DFT results

cubic Cs$_3$CoH$_6$ (1 1 0) surface (Fm-3m, cubic), 12.4 Å film; SevenNet-0+D3(BJ) (machine-learned potential); surface energy: 0.24 J/m^2
monoclinic Sn$_3$Si$_3$CGe$_5$ (Cm, monoclinic); r2SCAN-L; density of electronic states g(E) within roughly 0.4 eV on either side of the Fermi level: 0.044 states/eV per atom
MoCrAs4 (Cm); DFT-r2SCAN; ΔE$_f$: -0.15 eV/atom
trigonal TiNb$_3$C$_2$As$_2$ (11-20) surface (P3m1, trigonal), 8.2 Å film; PET-MAD-S 1.6 (machine-learned potential); surface energy: 2.37 J/m^2
monoclinic ScIn$_3$Ga$_2$Al$_4$N$_{10}$ (C2, monoclinic); DFT-HSE06; calculated bandgap: 2.83 eV
monoclinic Cd$_3$ZnS$_3$Se (0 1 0) surface (Cm, monoclinic), 8.1 Å film; DFT-HSE06; electron affinity: 3.78 eV
tetragonal RuIrCuAl (P4mm, tetragonal), Pd substitutional on Cu (PdCu), 1 in 8; DFT-r2SCAN; a-axis length: 2.753 Å; c-axis lattice parameter: 7.097 Å; mean distance between the dopant and its 13 nearest neighbours: 2.747 Å; relative change in volume per atom: 2.723 %
trigonal Zr$_3$C$_2$N (10-10) surface (P-3m1, trigonal), 11.4 Å film; SCAN+rVV10; density of electronic states g(E) within roughly 0.2 eV on either side of the Fermi level: 0.389 states/eV per atom
mullite-type Bi$_2$Al$_4$O$_9$, Ge substitutional on O (GeO) (site 3 of 4), 1 in 18; DFT (LDA) (remark: doubtful: it includes the strain energy of another functional's geometry); ΔE$_{sub}$: 9.61 eV
monoclinic NbW$_2$S$_3$Te$_3$ (Cm, monoclinic), neutral W-site vacancy (VW) (10-fold site), 27-atom cell, from the pure elements; rVV10; defect formation energy: 2.69 eV
Au7Al3 (P63mc), Hg substituting for Al, 1 in 12; DFT-r2SCAN; ΔE$_{sub}$: 1.23 eV
TaRhNi4 (F-43m), neutral Rh-on-Ni antisite, 24-atom cell, from the pure elements; AM05 (remark: doubtful: it includes the strain energy of another functional's geometry); defect formation energy: 0.48 eV
monoclinic AgGaP$_2$Se$_4$S$_2$ (C2, monoclinic); mTASK (remark: doubtful); hole eff. mass (directional harmonic avg.): 1.143 m_e
beta-Al2TiO5 (Cmcm), W substituting for Ti, 1 in 6; DFT-HSE06 (remark: doubtful: differences from other cells or methods may come from unequal k-meshes, smearings or other settings); largest on-site spin moment: 0.989 μ_B
CaTlI3 (P21/m), sheet, 4 layers; rVV10; cleavage energy: 0.29 J/m^2
La3MnGaSe7 (P63), neutral Se vacancy (site 2 of 3), 24-atom cell; DFT-HSE06 (remark: not the ground state); calculated largest eigenvalue gap in the neighborhood of the Fermi level: 2.103 eV; calculated gap between the highest occupied and lowest unoccupied levels: 2.103 eV; M$_{tot}$ per cell: 10 μ_B; largest on-site spin moment: 4.524 μ_B